{"formula": "Pr3Sn5", "sg": "No. 63", "xc": "r2SCAN", "electrons per atom (filled shells, Pr 5d)": 2.3, "band centre from the Fermi level (filled shells, Pr 5d) [eV]": -2.30, "electrons per atom (filled shells, Sn 5s)": 1.4, "band centre from the Fermi level (filled shells, Sn 5s) [eV]": -7.55, "electrons per atom (filled shells, Sn 5p)": 2.6, "band centre from the Fermi level (filled shells, Sn 5p) [eV]": -2.82}
{"formula": "Rb2BaAcF8", "sg": "I-4m2", "xc": "r2SCAN", "electrons per atom (filled shells, Ac 5f)": 0.4, "band centre from the Fermi level (filled shells, Ac 5f) [eV]": -0.88, "electrons per atom (filled shells, F 2p)": 5.6, "band centre from the Fermi level (filled shells, F 2p) [eV]": -0.80}
{"formula": "La3CO2", "sg": "No. 164", "xc": "r2SCAN", "electrons per atom (filled shells, O 2p)": 4.8, "band centre from the Fermi level (filled shells, O 2p) [eV]": -4.88}
{"formula": "CaVMoO6", "sg": "No. 9", "xc": "r²SCAN+U", "electrons per atom (filled shells, V 3d)": 2.9, "band centre from the valence band top (filled shells, V 3d) [eV]": -3.69, "electrons per atom (filled shells, Mo 4d)": 3.3, "band centre from the valence band top (filled shells, Mo 4d) [eV]": -5.91, "electrons per atom (filled shells, O 2p)": 4.9, "band centre from the valence band top (filled shells, O 2p) [eV]": -3.92}